## dissociation of adsorbed Pt(cod) into adsorbed Pt and adsorbed cod on platinum(111), cod: 1,5-cyclooctadiene
rev-vdW-DF2 results
remark: this method puts whole depositions too far uphill
reaction energy (each species adsorbed separately): 1.13 eV

## the reaction CHNH2* → NH2* + CH* on Al-terminated Ni2Al3(10-11)
r2SCAN+rVV10//rev-vdW-DF2 results
remark: not checked against measurements
reaction energy (each species adsorbed separately): -2.39 eV

## dissociation of adsorbed H₂O into adsorbed OH and H on Mo(321) with 1.2 preadsorbed ethylbenzene molecules per nm², 1.67 nm² cell, PhEt: ethylbenzene
optB88-vdW//rev-vdW-DF2 results
remark: not checked against measurements
reaction energy (each species adsorbed separately): -1.77 eV

## (101) face of α-cristobalite (SiO₂) bearing 4.9 single silanols (≡Si–OH) per square nanometre, reaction O-Zr(NEtMe)3* → O-Zr(NEtMe)(NMeCHMe)* + HNEtMe (hydrogen transfer between ligands; following O-H* + Zr(NEtMe)4 → O-Zr(NEtMe)3* + HNEtMe; the grafted Zr is bonded to one O and one OH of the surface), 1.63 nm² cell
rev-vdW-DF2//r2SCAN+rVV10 results
remark: not checked against measurements; other bonds change too
reaction energy (to the separated products): 1.63 eV
reaction energy (to the adsorbed products, before desorption): 0.43 eV
desorption energy of the gaseous product: 1.19 eV

## the reaction SiH3Cl* → SiH3* + Cl* on Ni/Si-terminated NiSi(111) precovered with 8.6 CO per nm², 1.16 nm² cell
optB88-vdW//rev-vdW-DF2 results
remark: not checked against measurements; the surface itself rearranges; the layer rearranges into a higher form than its reference, and a lower one may exist
reaction energy (each species adsorbed separately): -0.32 eV

## clean Si(111)-(2×2) with adatoms, reaction SbCl3(g) → SbCl2* + Cl* (dissociative adsorption; SbCl2 goes to the Si rest atom and Cl to the Si adatom) at an adatom and the nearest rest atom (bare Si and bare Si), 1.54 nm² cell
rev-vdW-DF2//r2SCAN+rVV10 results
remark: not checked against measurements; other bonds change too
reaction energy (from the separated reactants to the product): -1.88 eV

## otherwise adsorbate-free InAs(110) surface, reaction Ga(CH3)2* → GaCH3* + CH3* (decomposition of an adsorbed fragment; the group's CH3 moves to a surface In atom that is bonded to its site, and its Ga atom bonds to a surface As atom that is two bonds from its site) at two bonded surface atoms (In-CH3 and As-Ga(CH3)2), 1.57 nm² cell
r2SCAN+rVV10 results
remark: not checked against measurements
reaction energy: 0.57 eV
reaction energy (to the product, at the best site found): 0.24 eV

## the reaction Si3H8* → SiH3SiH2* + SiH3* on Si-terminated CoSi2(111) precovered with 9.0 Cl per nm², 1.12 nm² cell
optB88-vdW//rev-vdW-DF2 results
remark: not checked against measurements; the surface itself rearranges; the layer rearranges into a higher form than its reference, and a lower one may exist; an adsorbed state may be short-lived; may include a further rebuilding of the surface
reaction energy (each species adsorbed separately): 1.83 eV